DFT results

Q: What does r²SCAN+SOC give for Ti4Mo intermetallic in P-1?
A: The DOS within ~0.4 eV of E_F is 1.292 states/eV per atom.

Task: estimate the r²SCAN+rVV10 result for V13Cr3 intermetallic in Amm2.
Answer: DOS within ~0.4 eV of E_F 1.336 states/eV per atom

Q: What does HSE give for the neutral point defect V_Sc (14-fold site) in Sc2NiAl intermetallic in Pmm2 (32-site supercell)?
A: The DOS within ~0.4 eV of E_F is 0.453 states/eV per atom.

Task: estimate the optB86b-vdW result for ZrRhNiIn intermetallic in F-43m.
Answer: DOS within ~0.4 eV of E_F 0.795 states/eV per atom

Q: What does WC give for Ti2Au2AlIn in Amm2 (remark: doubtful: the average over energy may be far from the value at the Fermi level itself, and can even change the other way)?
A: The DOS within ~0.4 eV of E_F is 0.893 states/eV per atom.

Q: What does r²SCAN give for the point defect Nb_Co in VCo3 intermetallic in Pm-3m (8.33% Nb-doped)?
A: The DOS within ~0.4 eV of E_F is 0.941 states/eV per atom.

Task: estimate the r²SCAN+SOC result for the point defect Hf_Nb in NbS (niobium(II) sulfide) in P3m1 (1/18 substitution).
Answer: DOS within ~0.4 eV of E_F 0.575 states/eV per atom

Task: estimate the r²SCAN result for the neutral point defect C_Ge in Cr3GeC in Cmcm (30-site supercell) (remark: doubtful).
Answer: DOS within ~0.4 eV of E_F 0.678 states/eV per atom, spin polarization near the Fermi level 21.09 %, total spin moment per cell 21.71 μB and largest on-site spin moment 2.187 μB

Task: estimate the SCAN result for the neutral point defect V_Pt (site 3 of 3) in RhPt5In2 intermetallic in Pbam (32-site supercell).
Answer: DOS within ~0.4 eV of E_F 0.708 states/eV per atom

Task: estimate the HSE result for the point defect Cd_In (site 1 of 2) in Sc12In3Sn intermetallic in P4/mmm (1/6 substitution).
Answer: DOS within ~0.4 eV of E_F 1.238 states/eV per atom

Task: estimate the DFT-LDA result for a neutral H interstitial in Ca2MgCu2 in P-3m1 (30-atom cell).
Answer: DOS within ~0.4 eV of E_F 0.653 states/eV per atom

Task: estimate the GGA-PBEsol result for a neutral Sc vacancy in YSc2RhAl3Si2 in Amm2 (36-atom cell).
Answer: DOS within ~0.4 eV of E_F 0.324 states/eV per atom